Calculations on PtPdSb4 (#123) with DFT-PBEsol yield a V/N of 23.3 Å³ per atom.